First-principles data

a-Al2O3 functionalized with OH at 7.2 groups/nm², surface Al atom (bonded to 4 O, and to O of the adsorbate; 1.6 Å below the adsorbate-free surface's top heavy atom) beside intact adsorbed Hf(OMe)4, adsorbed at a surface density of 0.90 × 10¹⁴ per cm² by HSE06 ΔSCF on r2SCAN+rVV10 geometries (remark: its lab check passed, but had no case like this; one small patch, and a learned potential made the glass; the surface is metastable, as it has a lower form; partly dissociated, with a bond stretched by over 18%; a bond of the surface opens) => core-level Al 2p3/2 binding-energy shift (relative to the substrate's own line) 0.42 eV